Calculated properties

With r2SCAN, we obtain for ZrTa2Pd9 (I4/mmm) a magnetic moment of 0.00 Bohr magnetons per atom. With r2SCAN, we obtain for phosphorus in an interstitial position in yttrium ruthenate pyrochlore (remark: may include the filling of a band) a P binding energy (one added atom) of 0.35 eV. Calculations on the Ca-Mg-Al compound Ca2MgAl (Fm-3m) with r2SCAN+rVV10 yield a magnetic moment of 0.00 Bohr magnetons per atom. With r2SCAN+rVV10, we obtain for magnesium cadmium zinc telluride (MgCd2ZnTe4) (I-4) a crystal elongation from the Wulff construction of 1.001, a particle flatness (Wulff model) of 1, a relative area of the most exposed facet family in the Wulff construction of 66 %, a mean specific surface energy of the Wulff polyhedron of 0.41 J/m2, an energy of formation of a 5 nm nanocrystal of -0.531 eV atom⁻¹ and an equilibrium morphology sphericity of 0.90. Calculations on lead tin molybdenum telluride (Pb27Sn8MoTe36) (Pmm2) with r2SCAN+rVV10 (remark: the magnetic order is undecided) yield a magnetic moment of 0.06 Bohr magnetons per atom. Calculations on the (13-1) surface plane of zirconium nitride (Zr15N16) (P-1) (slab: large) with learned potential, on a structure that it relaxed and DFT didn't yield a machine-learning force field (MLFF) adsorption energy ΔE_ads of H at a geometry relaxed only with the MLFF of -0.17 eV. Calculations on bismuth tantalum oxide (BiTa7O19) (P-6c2) with HSE06 yield a theoretical band-gap energy of 4.43 eV. With r2SCAN, we obtain for the (0001) surface plane of cesium scandium telluride (CsScTe2) (P63/mmc) a surface energy σ of 0.37 J/m2.